Simulation summary

gaseous Y(NH2)(OEt)2⁺, doublet, cation of: amidodiethoxoyttrium; ωB97X-D3(BJ); zero-point energy 4.460 eV
gaseous NbCl4(NHtBu)⁺, doublet, cation of: (tert-butylamido)tetrachloroniobium; ωB97X-D3(BJ) (remark: the ion is at best metastable); zero-point energy 3.918 eV
gaseous MoCl5(py)⁻, triplet, anion of: pentachloro(pyridine)molybdenum; ωB97X-D3(BJ); zero-point energy 2.671 eV
gaseous VH(vinyl)3, name: hydridotrivinylvanadium; ωB97X-D3(BJ); zero-point energy 3.560 eV
gaseous RhCp(vtms)⁺, doublet, cation of: (cyclopentadienyl)(vinyltrimethylsilane)rhodium; ωB97X-D3(BJ); zero-point energy 6.583 eV
gaseous TiEt4⁺, doublet, rearranged, cation of: tetraethyltitanium; ωB97X-D3(BJ); zero-point energy 6.951 eV
gaseous Mn(OH)(hfac), name: (hexafluoroacetylacetonato)(hydroxo)manganese; ωB97X-D3(BJ); zero-point energy 2.181 eV
gaseous SiF3(iPr-amd)⁺, doublet, cation of: (N,N'-diisopropylacetamidinato)trifluorosilane; ωB97X-D3(BJ); zero-point energy 6.964 eV
gaseous WO2(OtBu)2, name: bis(tert-butoxo)dioxotungsten; ωB97X-D3(BJ); zero-point energy 7.080 eV
gaseous Se(NEt2)(OH), name: (diethylamido)(hydroxo)selenium; ωB97X-D3(BJ); zero-point energy 4.208 eV
gaseous ScCp2(SH), name: bis(cyclopentadienyl)(sulfanyl)scandium; ωB97X-D3(BJ); zero-point energy 4.900 eV
gaseous Se(tBu)2⁺, doublet, cation of: bis(tert-butyl)selenium; ωB97X-D3(BJ); zero-point energy 6.678 eV
gaseous NbCl5(PMe3)⁻, doublet, anion of: pentachloro(trimethylphosphine)niobium; ωB97X-D3(BJ); zero-point energy 3.316 eV
gaseous W(CO)5(thf)⁺, doublet, cation of: pentacarbonyl(tetrahydrofuran)tungsten; ωB97X-D3(BJ); zero-point energy 4.384 eV
gaseous AsMe2(OtBu)⁺, doublet, cation of: (tert-butoxy)dimethylarsine; ωB97X-D3(BJ); zero-point energy 5.485 eV
gaseous TaCl4(Me-amd)⁻, doublet, anion of: tetrachloro(N,N'-dimethylacetamidinato)tantalum; ωB97X-D3(BJ); zero-point energy 3.712 eV